* BaTaF7 (space group Pa-3, no. 205), substitutional titanium on the tantalum site: r²SCAN with HSE06 band edges (remark: further charges may be stable) (0/−) thermodynamic transition level above the valence band edge 2.35 eV, (0/−) thermodynamic transition level below the conduction band edge 5.71 eV, (−/2−) thermodynamic transition level above the valence band edge 7.37 eV, (−/2−) thermodynamic transition level below the conduction band edge 0.69 eV